DFT results

crystal; space group; system; functional; remark; result
AgMgSr₆; -; (100) surface slab, t_film ≈ 9 Å, surface ∥ parent {110}_tet; BEEF-vdW; -; density of states within about 0.2 eV of the Fermi level 1.178 states/eV per atom
Zr3TiVN5; Imm2; (010) surface, 8.9 Å film; DFT-LDA; not the ground state; "density of states within about 0.2 eV of the Fermi level 0.558 states/eV per atom; largest spin moment on one atom 1.594 μB"